crystal; case; functional; remark; result
α-cristobalite SiO2(101) surface with 4.9 single silanol groups per nm²; "C atom (in C4H10GaO3; bonded to 3 H and C) of the adsorbed product of the step O-GaEt2* + O3 → O-GaEt(CH2CH2-OOOH)* (earlier: GaEt3 binds at O-H and loses Et as C2H6), areal coverage of 0.61 per square nanometer"; HSE06 ΔSCF on r2SCAN+rVV10 geometries; "not checked against measurements; the product may have lower forms"; C 1s BE shift from TEGa vapor (reference atom: C bonded to 3 H and C) -0.13 eV
nitrided SiO2 on the (0001) and (000-1) faces of 4H-SiC; "C atom (bonded to 2 H at 1.09 Å and 2 Si at 1.94 to 1.96 Å; bonded to the added H; 1.3 Å into the amorphous SiO2 from the interface at the Si face (0001) of 4H-SiC) at interstitial H (charge +1; 1.5 Å into the amorphous SiO2 from the interface at the Si face (0001) of 4H-SiC) in a stack"; r2SCAN ΔSCF on HSE06 geometries; "atoms' shifts narrowly missed their lab check; one small model of the interface; includes a wider rearrangement of the stack; atoms move off their sites"; EB(C 1s, with defect) − EB(C 1s, same atom without defect) 0.54 eV
β-Si3N4 (0001) surface without adsorbates; "C atom (bonded to 3 H and C; C-C 1.54 Å; one of 3 alike) of intact adsorbed W(NtBu)2(NMe2)2, areal coverage of 0.67 per square nanometer"; r2SCAN ΔSCF on r2SCAN+rVV10 geometries; "not checked against measurements; the surface is metastable, as it has a lower form; partly dissociated, with a bond stretched by over 18%"; "core-level C 1s binding-energy shift (relative to C bonded to 3 H and C in gaseous W(NtBu)2(NMe2)2) 1.14 eV; initial-state part of the C 1s shift (relative to C bonded to 3 H and C in gaseous W(NtBu)2(NMe2)2) 2.06 eV; final-state (screening) part of the C 1s shift (relative to C bonded to 3 H and C in gaseous W(NtBu)2(NMe2)2) -0.92 eV"
(2×2)-O/Ru(0001) (0.25 ML, hcp hollow); C atom (bonded to 3 H and C) of intact adsorbed Si(nPr)(OMe)3, areal coverage of 0.57 per square nanometer; r2SCAN ΔSCF on r2SCAN+rVV10 geometries; not checked against measurements; "core-level C 1s binding-energy shift (relative to C bonded to 3 H and C in gaseous Si(nPr)(OMe)3, after adding the adsorbate-free surface's work function) -0.69 eV; initial-state part of the C 1s shift (relative to C bonded to 3 H and C in gaseous Si(nPr)(OMe)3, after adding the adsorbate-free surface's work function) 0.85 eV; final-state (screening) part of the C 1s shift (relative to C bonded to 3 H and C in gaseous Si(nPr)(OMe)3, after adding the adsorbate-free surface's work function) -1.54 eV"